Computed values

r2SCAN+D3(BJ) gives C5H3Cl2HgI2P (space group C2/c) a calculated density of 3.491 g/cm³, a mean nearest-neighbor separation of 1.604 Å, a cell parameter a of 29.64 Å, a b-axis length of 4.286 Å, a cell length c of 19.67 Å and a β angle of the conventional unit cell of 109.5 °.
MACE-MPA-0 (machine-learned potential) predicts that CdSnGe2P3As (space group P1) (remark: without LO-TO splitting) has a highest phonon wavenumber at q = 0 (without LO–TO splitting) of 306 cm⁻¹.
TM predicts that Ba2FePbO6 (space group Fm-3m) (at p = 6 GPa) (remark: not the ground state) has a N(E) within ~0.2 eV of EF of 0.121 states/eV per atom, a spin polarisation in the vicinity of the Fermi level of -25.55 % and a largest on-site spin moment of 2.784 μ_B.
LMBJ gives Nb2O5 (space group C2/m) (+2.25% shear strain between [100] and [010]) a conduction-band effective mass of 0.89 mₑ. Measurements on Nb2O5 (α) find an electron mass of 4 m_e (oxygen-deficient, n-type, Seebeck effect).
PET-OMat-S (machine-learned potential) predicts that CrNb2AlC3 (space group R3m) has a heat of formation of -0.21 eV per atom.
SevenNet-0 (machine-learned potential) gives Ni6GaAl5 (space group Cmmm) (remark: without LO-TO splitting) a highest phonon wavenumber at q = 0 (without LO–TO splitting) of 320 cm⁻¹.
GGA-PBEsol predicts that PdPtSi2 (space group P4mm) has a N(E) within ~0.2 eV of EF of 0.188 states/eV per atom, a mean Fermi velocity ⟨vF⟩ of 7.419 10⁵ m/s, a VRH shear modulus G of 72.09 GPa, a VRH-averaged elastic modulus E of 191.8 GPa, a stiffness matrix element C11 of 220.3 GPa and a stiffness matrix element C12 of 174.3 GPa.
r²SCAN gives In4N2PSb (space group Amm2) a heat of formation of 0.07 eV per atom.